Crystal	Space group	Case	Functional	Remark	Mean nearest-neighbour distance [angstrom]	Film thickness t from the outermost nuclear positions [angstrom]	Minimum interatomic distance [angstrom]
m-zirconium(IV) oxide(001)	-	d_slab = 10.6 Å	DFT (PBE)	doubtful: the cells may differ in a second way, such as a distortion that only some of them made, so their differences needn't come from the stated change	2.012	10.04	1.974
GaInMgO₄(112̄0)	R3m, rhombohedral	d_slab = 6.7 Å	DFT (PBEsol)	-	1.949	5.277	1.848
ordered In₀.₈Ga₀.₂As₀.₄Sb₀.₆(010)	Cm, monoclinic	d_slab = 8.9 Å	r2SCAN meta-GGA	-	2.642	7.533	2.441
CMoN₂Nb₃(100)	I4mm, tetragonal	d_slab = 8.7 Å	r2SCAN meta-GGA	-	2.116	7.005	2.057